{"formula": "diffusion of the interstitial H along the Σ5 (001) twist grain boundary in diamond-cubic Si", "case": "charge +1", "xc": "DFT (PBEsol)", "remark": "not checked against measurements; no finite-size charge correction", "migration barrier (along [310]) [eV]": 0.86, "migration barrier (along [-130]) [eV]": 0.76, "migration barrier in the easiest direction minus the bulk's [eV]": 0.45}
{"formula": "hexagonal TaN", "sg": "No. 189", "case": "vacancy-mediated migration of Al, on Ta's site, paired with a vacancy of Ta", "xc": "PBEsol on r²SCAN geometries", "remark": "not checked against measurements; activation energies built on it missed their lab check", "migration barrier (within the (001) plane) [eV]": 3.82, "upper bound on the migration barrier (in all three dimensions) [eV]": 4.72, "top of the highest hop in which the guest moves (above the lowest guest-vacancy pair) [eV]": 0.65}
{"formula": "cubic HfC", "sg": "No. 225", "case": "vacancy-mediated migration of Li, on Hf's site, paired with a vacancy of Hf", "xc": "r2SCAN meta-GGA", "remark": "not checked against measurements; activation energies built on it missed their lab check", "migration barrier (in all three dimensions) [eV]": 4.71, "top of the highest hop in which the guest moves (above the lowest guest-vacancy pair) [eV]": 1.79}
{"formula": "cubic Sc2O3", "sg": "No. 206", "case": "W(i) diffusion, path: the lowest for long-range travel, charge +2", "xc": "DFT (PBEsol)", "remark": "not checked against measurements", "migration barrier [eV]": 2.82, "migration volume (positive if pressure raises the barrier) [Å³]": -2.7}
{"formula": "cubic NiSi2", "sg": "No. 225", "case": "Ir(i) diffusion", "xc": "PBEsol on r²SCAN geometries", "remark": "not checked against measurements", "migration barrier (in all three dimensions) [eV]": 3.25, "solution energy at the highest saddle (against bulk Ir) [eV]": 3.36}
{"formula": "diffusion of the pair of substitutional Sb and a vacancy on Si sites along the coincidence interface of tetragonal MoSi2(110) with N-terminated TiN(111)", "case": "matched at 4:9 surface cells, rotated by 0.1°, TiN strained by 0.9% and 0.6%", "xc": "RPBE", "remark": "the same calculation in r2SCAN missed its lab check; an idealized interface", "migration barrier (along [-111]) [eV]": 2.28, "migration barrier (in the plane, perpendicular to [-111]) [eV]": 2.28, "migration barrier in the easiest direction minus the bulk's [eV]": 1.39, "migration barrier in the easiest direction minus the bulk's, plus the segregation energy [eV]": -0.43}
{"formula": "hexagonal NbB2", "sg": "No. 191", "case": "vacancy-mediated migration of Sb, on Nb's site, paired with a vacancy of Nb", "xc": "PBEsol on r²SCAN geometries", "remark": "not checked against measurements; activation energies built on it missed their lab check", "migration barrier (within the (001) plane) [eV]": 5.50, "upper bound on the migration barrier (in all three dimensions) [eV]": 8.18, "top of the highest hop in which the guest moves (above the lowest guest-vacancy pair) [eV]": 1.78}
{"formula": "cubic TiC", "sg": "No. 225", "case": "Cd(i) diffusion", "xc": "PBEsol on r²SCAN geometries", "remark": "not checked against measurements", "migration barrier (in all three dimensions) [eV]": 4.78, "solution energy at the highest saddle (against bulk Cd) [eV]": 12.81, "energy of the true interstitial above the lowest form, where it takes a host atom's site [eV]": 4.03, "migration barrier as a true interstitial, never resting on a host atom's site [eV]": 0.99}
{"formula": "diffusion of the interstitial F along the (112)[1-10] symmetric tilt grain boundary in θ-CuAl2", "xc": "RPBE", "remark": "not checked against measurements", "migration barrier (along [1-10]) [eV]": 1.38, "migration barrier (along [11-1]) [eV]": 1.25, "migration barrier in the easiest direction minus the bulk's [eV]": 0.98, "migration barrier in the easiest direction minus the bulk's, plus the segregation energy [eV]": 0.70}
{"formula": "diffusion of the pair of substitutional Mg and a vacancy on Si sites in bulk C54 TiSi2", "xc": "RPBE", "remark": "not checked against measurements", "migration barrier [eV]": 1.01}
{"formula": "NiAl", "sg": "Pm-3m", "case": "Sc migration by the vacancy mechanism, on Al's site, paired with a vacancy of Al", "xc": "PBEsol on r²SCAN geometries", "remark": "not checked against measurements; an upper bound; activation energies built on it missed their lab check", "migration barrier (in all three dimensions) [eV]": 2.12, "top of the highest hop in which the guest moves (above the lowest guest-vacancy pair) [eV]": 1.25}
{"formula": "ZnTe", "sg": "F-43m", "case": "O migration by the interstitial mechanism, path: the lowest for long-range travel, charge 0", "xc": "r2SCAN meta-GGA", "remark": "not checked against measurements", "migration barrier [eV]": 0.86, "migration volume (positive if pressure raises the barrier) [Å³]": -0.8, "slope of the migration barrier with tensile biaxial strain in the (001) plane (minimum over orientations) [meV/%]": -14, "slope of the migration barrier with tensile biaxial strain in the (001) plane (maximum over orientations) [meV/%]": 36, "slope of the migration barrier with tensile strain under uniaxial stress along [110] (minimum over orientations) [meV/%]": -7, "slope of the migration barrier with tensile strain under uniaxial stress along [110] (maximum over orientations) [meV/%]": 22}
{"formula": "diffusion of the pair of substitutional Ni and a vacancy on Al sites in bulk Al3Sc", "xc": "DFT (PBEsol)", "remark": "the same calculation in r2SCAN missed its lab check", "migration barrier [eV]": 1.45}
{"formula": "NbSi2", "sg": "P6222", "case": "Rh migration by the vacancy mechanism, on Nb's site, paired with a vacancy of Nb", "xc": "RPBE on r²SCAN geometries", "remark": "not checked against measurements; an upper bound; activation energies built on it missed their lab check", "migration barrier (along [001]) [eV]": 4.66, "upper bound on the migration barrier (in all three dimensions) [eV]": 4.80, "top of the highest hop in which the guest moves (above the lowest guest-vacancy pair) [eV]": 3.74}
{"formula": "hexagonal Pd2Si", "sg": "No. 189", "case": "vacancy-mediated migration of Fe, on Pd's site, paired with a vacancy of Pd", "xc": "optB86b-vdW on r²SCAN geometries", "remark": "not checked against measurements; a lower path may be missing; activation energies built on it missed their lab check", "migration barrier (within the (001) plane) [eV]": 1.01, "upper bound on the migration barrier (in all three dimensions) [eV]": 1.01, "top of the highest hop in which the guest moves (above the lowest guest-vacancy pair) [eV]": 1.01}
{"formula": "diffusion of the pair of substitutional S and a vacancy on Co sites in bulk CoSi2", "xc": "RPBE", "remark": "the same calculation in r2SCAN missed its lab check; a path might leave an antisite behind", "migration barrier [eV]": 2.10}